DFT results

## LiHfPd₆ [P4/mmm]
r2SCAN meta-GGA results
reflectance at a wavelength of 450 nm: 60 %
reflectance at a wavelength of 550 nm: 56 %
reflectance at a wavelength of 633 nm: 49 %
reflectance at a wavelength of 650 nm: 48 %

## Sc₈OsAg₂ [C2/m]
r2SCAN meta-GGA results
reflectance at a wavelength of 450 nm: 47 %
reflectance at a wavelength of 550 nm: 48 %
reflectance at a wavelength of 633 nm: 46 %
reflectance at a wavelength of 650 nm: 46 %